Calculated properties

A Sr-on-Hf substitution paired with a C-on-O substitution in HZO in Pc (polar orthorhombic phase, Hf and Zr in alternate (001) planes, charge +1, spin 1/2, on the O site with 2 Hf and 2 Zr at a mean 2.19 Å, about C1 symmetry, nucleus: Zr with 6 O at 2.03 to 2.31 Å and 1 C at 2.28 Å, 2.28 Å from the atom with the most spin) was studied in HSE06 hybrid DFT (remark: this charge is never the stable one), where its f component of the site's PAW-sphere spin magnetisation equals 0.002 electrons.
An F atom (bonded to C, and to Hf of the surface) of intact adsorbed CF2 on hydroxylated m-HfO2(-111) slab with 2.3 singly coordinated and 2.3 bridge-bonded OH groups per nm² of surface (coverage 0.76 per nm²) was studied in PBEsol ΔSCF on r2SCAN+rVV10 geometries (remark: not checked against measurements; at best metastable, as a reacted form is lower; a bond of the surface opens), where its F 1s BE shift (reference: F attached to C in CF2 vapor) equals -4.60 eV.